| Formula | Symmetry | System | Method | Remark | Result |
|---|---|---|---|---|---|
| SbSeCl | C2/m | sheet, 2 layers | LDA | - | IP 6.11 eV |
| Hf2SnSe6 | - | sheet | r²SCAN | - | conduction band minimum below the vacuum level 5.65 eV |
| tetragonal Nb1 Pd2(110) | I4/mmm | t_film = 4.7 Å | r²SCAN | - | mean density of states in a window of roughly ±0.2 eV centred on EF 0.873 states/eV per atom |
| tetragonal Al2 Ba1 S4 | P4/nbm | - | GGA-PBEsol | - | incompressibility 36 GPa |
| hexagonal In2 Pt3 | P6_3/mmc | Be(Pt) center, 1 of 24 replaced | r2SCAN+rVV10 | - | mean density of states in a window of roughly ±0.4 eV centred on EF 0.231 states/eV per atom |
| tetragonal Cr5 Mg1 Se8 | I-4m2 | - | PBEsol+DMFT | - | maximum PM-phase persistent d-shell moment 4.120 μB; max. d-shell μ_inst 4.237 μB |
| TaNb4Ge3 | C2/c | neutral Nb-on-Ta antisite, 32-atom cell, from the pure elements | PET-MAD-S 1.6 (machine-learned potential) | - | formation energy -0.17 eV |
| trigonal Hg1 S3 Te1 Zn3(11-20) | P3m1 | t_film = 10.0 Å | HSE06 | - | computed band gap 1.90 eV |
| monoclinic Cr1 Mg1 O4 | C2/m | neutral V(O) center (site 2 of 5), relative to the pure elements, supercell of 24 atoms | TM | doubtful: it includes the strain energy of another functional's geometry | formation energy 3.43 eV |
| MgYSc4Se8 | R3m | neutral Sc vacancy (4-fold site), 28-atom cell, from the pure elements | LDA | doubtful: it includes the strain energy of another functional's geometry | formation energy 3.03 eV |
| rhombohedral Br1 H3 O1 | R3m | two-dimensional structure, number of layers: 2 | HSE06+D3 | - | computed band gap 5.75 eV |
| cubic Cd1 Cl3 Fr1 | Pm-3m | neutral Cd(i) center, relative to the pure elements, supercell of 40 atoms | HSE06 | doubtful: it includes the strain energy of another functional's geometry | formation energy 3.74 eV |
| tetragonal Ag2 Cu1 Ta1 | P4/mmm | - | r²SCAN | - | cell volume per atom 15.9 Å3/atom |
| monoclinic Co2 Ni2 Ru3 | Cm | - | r²SCAN | - | mean density of states in a window of roughly ±0.4 eV centred on EF 1.129 states/eV per atom; spin polarization around the Fermi energy -25.52 %; maximum site-projected spin moment 2.045 μB |
| orthorhombic Ag5 Cu3 | Pmm2 | Mn(Cu) center (site 2 of 2), 1 of 12 replaced | r²SCAN | - | substitutional energy -0.04 eV |
| orthorhombic Ag3 Cr1 S4 | Fmm2 | - | PBEsol+DMFT | - | computed band gap 0.00 eV |